Zr3C2 [No. 166] / r2SCAN / electronic DOS in a window of about ±0.2 eV centered on the Fermi energy 0.424 states/eV per atom
Hg2ZnTe3(100) surface [No. 119], film thickness 9.0 Å / PBEsol / calculated bandgap energy 0.8 eV
Ca2YGa6(10-10) surface [No. 191], film thickness 6.3 Å / r2SCAN (remark: doubtful) / electronic DOS in a window of about ±0.2 eV centered on the Fermi energy 0.612 states/eV per atom
KMnF3 [No. 140], Au at the Mn position, 1 in every 8 substituted / r2SCAN / total magnetization of the cell 4 μB / highest spin magnetic moment among all atomic sites 4.384 μB
K2HOCl [P21/m] / TM (remark: doubtful: it includes the strain energy of another functional's geometry) / formation energy per atom -1.6 eV atom⁻¹
K2RuCl4Br2 [No. 139] / r2SCAN+D3(BJ)-ATM / electronic DOS in a window of about ±0.2 eV centered on the Fermi energy 0.431 states/eV per atom / spin polarization P close to the Fermi level -100 % / highest spin magnetic moment among all atomic sites 1.421 μB
BiSb3Se4Te2 [No. 8], 2D sheet, 2 ML / r2SCAN+D3(BJ) (remark: doubtful) / IP 5.5 eV
Hf3AuCu2Zn3 [No. 189] / MACE-MPA-0 (machine-learned potential) (remark: doubtful: it relaxed to a cell whose proportions differ from the given one's by over 8%) / elastic stiffness constant C44 60.52 GPa / isotropic Poisson ratio (VRH) 0.356 / polycrystalline longitudinal sound velocity 3.891 km/s / polycrystalline shear wave velocity 1.841 km/s / Debye temperature derived from elastic moduli 241.0 K
β-Sr2SiO4, Cd at the Si position, 1 in every 4 substituted / r2SCAN (remark: doubtful: two programs disagree under PBEsol) / energy of substitution 11.0 eV
Sr2CaIr(010) surface [No. 62], film thickness 14.5 Å / r2SCAN+SOC / surface formation energy 0.4 J/m2
ordered ZrSe1.5Te0.5 [No. 9], 2D sheet, 2 ML / HSE06+D3 / IP 5.7 eV
Nb3B2 [No. 127], Sc at the Nb position (6-fold site), 1 in every 18 substituted / mBEEF (remark: doubtful: it includes the strain energy of another functional's geometry) / energy of substitution 1.2 eV
SrPt3Si2(10-10) surface [No. 194], film thickness 7.2 Å / r2SCAN / electronic DOS in a window of about ±0.2 eV centered on the Fermi energy 0.424 states/eV per atom
WAl12 [No. 204], Cu at the Al position, 1 in every 48 substituted / PBEsol / electronic DOS in a window of about ±0.4 eV centered on the Fermi energy 0.387 states/eV per atom
In7AlAs5Sb3 [Pm], Sn substituting for As (site 1 of 5), 1 in 10 / r2SCAN / energy of substitution 1.3 eV
MgIn2SnAs4 [No. 121], Bi at the Mg position, 1 in every 5 substituted / PET-OMat-S (machine-learned potential) / energy of substitution 1.9 eV
In2S5 [No. 12] / SevenNet-l3i5+D3(BJ) (machine-learned potential) / atomic volume 24 A^3/atom
Sc6O5 [No. 12], neutral O vacancy (site 3 of 3), O-rich case, periodic cell with 33 atoms / HSE06 (remark: doubtful: it includes the strain energy of another functional's geometry) / defect formation enthalpy ΔH_f 5.7 eV
ordered Hf0.75Ti0.25O2 [No. 71] / r2SCAN / atomic volume 12 A^3/atom
Pd2Pt3Ni2 [No. 42] / PBEsol+DMFT / calculated bandgap energy 0.0 eV
Ti3Ni2Au3 [No. 189], Ta at the Ti position, 1 in every 9 substituted / r2SCAN+rVV10 / energy of substitution 0.9 eV
Y3Sc4InN8 [No. 115] / r2SCAN / a 4.694 Å / cell parameter along the c axis 9.313 Å
TaMo3S7Se [No. 156], neutral Se vacancy, relative to the pure elements, supercell of 48 atoms / HSE06+D3(BJ) (remark: doubtful: it includes the strain energy of another functional's geometry) / defect formation enthalpy ΔH_f 3.6 eV
TlGaSe2 [No. 140] / PBEsol / compression modulus 33 GPa